We ran r2SCAN on an In atom (with a share of the trapped electrons; neighbours O at 2.10, 2.23, 2.25, 2.36 and 2.44 Å; nearest metal In at 2.79 Å; 5.1 Å from the defect) at interstitial H (charge -1; as a hydroxyl; nearest metals Zn at 2.4 Å, Ga at 2.5 Å, Ga at 2.5 Å, In at 2.7 Å and Zn at 3.2 Å) in amorphous InGaZnO4 (remark: a learned potential made the glass; metals trap two of the electrons, and in HSE06 such forms are almost never as stable as charge +1; includes a lasting rearrangement of the glass) and found that its gain of s electrons in the atom's sphere (relative to the same atom without the defect) is 0.11.